Computed values

When a neutral zinc-on-magnesium antisite defect (ZnMg) (site 2 of 3) in tetragonal ordered Mg0.75Cd0.125Zn0.125O (P4/mmm) (relative to the pure elements, supercell of 32 atoms) is calculated with DFT (PBEsol) (remark: doubtful: it includes the strain energy of another functional's geometry), the E_form is 2.73 eV.
When a neutral native silicon interstitial (Si_i) in orthorhombic BaSi6N8O (Imm2) (relative to the pure elements, supercell of 32 atoms) is calculated with PET-OMat-S (machine-learned potential), the E_form is 4.18 eV.
When a neutral gallium-site vacancy (VGa) (site 1 of 2) in triclinic ordered Ga0.4Al0.6As (P1) (relative to the pure elements, supercell of 30 atoms) is calculated with DFT (PBE) (remark: doubtful: it includes the strain energy of another functional's geometry), the E_form is 3.15 eV.
We ran r2SCAN meta-GGA on a neutral barium-site vacancy (VBa) (site 1 of 2) in tetragonal Ba3ZrHf2O9 (P4/mmm) (relative to the pure elements, supercell of 30 atoms) (remark: doubtful: it includes the strain energy of another functional's geometry) and found that its E_form is 9.73 eV.
We ran DFT-LDA on a neutral iodine-on-silver antisite defect (IAg) (6-fold site) in rhombohedral Ag5O6I (R-3c) (relative to the pure elements, supercell of 24 atoms) (remark: doubtful: it includes the strain energy of another functional's geometry) and found that its E_form is -0.30 eV.
When a neutral nitrogen-site vacancy (VN) (site 4 of 4) in trigonal TaMo7N8 (P3m1) (relative to the pure elements, supercell of 32 atoms) is calculated with DFT (PBE), the E_form is 1.62 eV.
We ran DFT-LDA on a neutral zirconium-on-titanium antisite defect (ZrTi) in trigonal Sr3ZrTi2O9 (P-3m1) (relative to the pure elements, supercell of 30 atoms) (remark: doubtful) and found that its E_form is 0.02 eV.
We ran SevenNet-l3i5 (machine-learned potential) on a neutral aluminum-site vacancy (VAl) (site 1 of 2) in tetragonal Sc3InAl2Sb6 (P4mm) (relative to the pure elements, supercell of 48 atoms) and found that its E_form is 0.22 eV.